{"formula": "monoclinic CsRbIn2Br6", "sg": "Cm, #8", "xc": "DFT-r2SCAN", "⟨ε∞⟩": 2.851, "static refractive index n(0) averaged over directions": 1.688}
{"formula": "trigonal ScTlGeBr6", "sg": "P312, #149", "case": "on the lattice of ScTlGeCl6", "xc": "DFT-r2SCAN", "⟨ε∞⟩": 4.862, "static refractive index n(0) averaged over directions": 2.205}
{"formula": "monoclinic YCuSe2", "sg": "C2/m, #12", "xc": "DFT-r2SCAN", "⟨ε∞⟩": 8.200, "static refractive index n(0) averaged over directions": 2.864}
{"formula": "LaYCu2Se4", "sg": "P-3m1", "xc": "DFT-r2SCAN", "⟨ε∞⟩": 5.442, "static refractive index n(0) averaged over directions": 2.333}